First-principles data

formula; case; theory; remark; result
an extra Ca atom in silicon-rich hydrogenated amorphous silicon nitride (SiN:H) with 13% H; charge +2, Fermi level at mid-gap, mean over cells' lowest sites; DD-PBE0 on r²SCAN geometries; "not checked against measurements; the glass is a bond-switching model"; solution energy (against a free Ca atom) -2.52 eV
one Si atom on free-standing graphene with a divacancy; -; HSE06-D3(BJ) on r²SCAN+rVV10 geometries; "barely checked against measurements; bonds of the sheet break open"; energy relative to an adatom on the pristine sheet (at its deepest site) -7.93 eV
threefold-coordinated Ge with two Si and one Ge neighbours and an unpaired dangling bond, near SiO2 on relaxed Si0.75Ge0.25(001); 1.4 Å into the Si0.75Ge0.25 from interface 1, total charge 0, reaction: Ge• + H2O → Ge-OH + H; r²SCAN + transition-state theory with a kT/h prefactor; "one path at one site in one model; the released atom ends up bonded, not free; more than one step, with one saddle converged; not checked against measurements"; "log10 of the zero-point-corrected forward rate per second (at 125 °C) -5.0; log10 of the zero-point-corrected forward rate per second (at 400 °C) 2.6"
the gas-phase reaction Ru(CO)4(PH3) → Ru(CO)3(PH3) + CO; -; a collision-limit estimate on ωB97M(2)//PBE0-D3(BJ); not checked against measurements; log10 of an upper bound on the high-pressure rate constant in s⁻¹ (200 °C) 2.8
gallium zinc oxide (amorphous, 2 Ga per 1 Zn); "H atom (of a hydroxyl; nearest O at 0.992 and 1.65 Å; its O has Zn at 1.89 Å (which has 4 O), Zn at 1.89 Å (4 O)) at interstitial H (charge +1; as a hydroxyl; nearest metals Zn at 2.3 Å, Ga at 2.4 Å, Zn at 2.5 Å, Ga at 2.7 Å and Ga at 3.2 Å)"; HSE06 on r²SCAN geometries; "such values missed their lab check, which had only other elements; a learned potential made the glass; includes a lasting rearrangement of the glass"; "quadrupole coupling C_Q of ²H 0.208 MHz; field-gradient asymmetry η 0.09"
monoclinic zirconia; Y–Ti defect pair (Y_{Zr}–Ti_{Zr}), charge 0, spin 1/2, about C1 symmetry, nucleus: Ti with 6 O at 1.85 to 2.14 Å, part of the defect, 2.85 Å from the atom with the most spin; DD-PBE0 on HSE06 geometries; a lower, rearranged state exists; net spin on the atom (in its Voronoi cell) -0.019 electrons
NH/TiN(111) (1 ML, bulk-continuation N sites); "surface Ti atom (bonded to 3 N, and to 2 Cl of the adsorbate; 1.0 Å above the adsorbate-free surface's top heavy atom) beside reacted Cl2 (split into 2 × Cl (on Ti)), surface coverage 1.08 nm⁻²"; r²SCAN+rVV10; "an idealized termination; other products may be lower"; "shortest bond length Ti-N 1.89 Å; longest bond length Ti-N 2.01 Å; shortest bond length Ti-Cl (to the adsorbate) 2.38 Å; longest bond length Ti-Cl (to the adsorbate) 2.39 Å"
amorphous SiO2 surface with 4.1 OH groups per nm²; "band of the bend of OH bonded to Si (mixed with the motion of the slab's own bonds; Si-O stretch of OH bonded to Si; the 2nd highest in wavenumber of 3 such; one mode per cell) at the reacting site before the step O-H* + Si(nPr)(OMe)3 → O-Si(OMe)3* + C3H8, computational cell 1.5 nm² in area"; DFT (PBEsol); "such values missed their lab check in r2SCAN+rVV10; one small patch, and a learned potential made the glass; less sure, as it couples to atoms that were held"; harmonic wavenumber 853 cm-1
Si30B8O72 glass (a borosilicate with cation ratio B:Si = 4:15); one CO2 molecule; transition-state theory on PBE0-D3(BJ) on r²SCAN+rVV10 geometries; "not checked against measurements; the glass is a bond-switching model; may hold only below about 10^4 Pa; uncertain by an order of magnitude or more; a real film may be far more permeable"; log10 of the permeability in mol/(m s Pa) (dilute gas, 25 °C, median over 5 cells) -32.4
Ge(001)-2×1 with all other surface sites capped by H; band of the symmetric B-H stretch of BH2 bonded to two Ge (one mode per cell) at the reacting site after the step B2H6(g) → BH3* + BH3(g) (at the two atoms of one dimer (bare Ge and bare Ge)), computational cell 2.6 nm² in area; r²SCAN+rVV10; "not checked against measurements; the product may have lower forms"; infrared intensity (per cell, field normal to the surface) 25 km/mol
layered hexagonal (held flat) GaN with P on 4.17% of the anion sites; stress-free, Ga48P2N46 cell; DFT (LDA); not checked against measurements; energy relative to the wurtzite phase 505.2 meV per formula unit
isolated O adatom on Ag(110); -; r²SCAN+rVV10; this method missed its lab check on barriers; "hopping diffusion barrier in the easiest direction 0.145 eV; hopping diffusion barrier in the second easiest direction 0.653 eV"